Simulation summary

r2SCAN+rVV10 gives a (001) slab of C₆H₆CuN₅ (space group Pmmn) (N termination above 2 C, 2 N (out of N₂H₂), 2 H (out of N₂H₂), Cu, C₂H₄ and 2 N) a filled surface states above valence top of 0.62 eV and a tensile surface stress averaged over directions of 0.0 N/m. HSE06 gives the Ga-O pair (GaAl–ON) in wurtzite aluminum nitride a metastable transition level above valence band (+1/0) of 4.70 eV, a metastable transition level below conduction band (+1/0) of 0.89 eV, a metastable transition level above valence band (0/-1) of 4.42 eV and a metastable transition level below conduction band (0/-1) of 1.18 eV. r2SCAN+rVV10 with HSE06 band edges gives Li on Zn's site in Cd3ZnSe4 (space group P-43m) (in the growth that favours it most) a formation energy with Fermi level at valence band top (charge +1) of 1.35 eV, a formation energy with Fermi level at valence band top (charge 0) of 1.03 eV and a formation energy with Fermi level at valence band top (charge -1) of 1.14 eV. HSE06 gives Mn substituting for Ho (MnHo) in CdHoCsTe₃ (space group Cmcm) (remark: 4f levels left out) a transition level above valence band (0/-1) of 0.41 eV and a transition level below conduction band (0/-1) of 1.78 eV.